SrCa2CuSi2O8 (space group P-3m1) | r2SCAN meta-GGA | computed band gap: 0.00 eV
Ta2MnPd9 (space group I4/mmm), -2.4% uniaxial strain along [100] | DFT (PBEsol) (remark: not the ground state) | computed band gap: 0.00 eV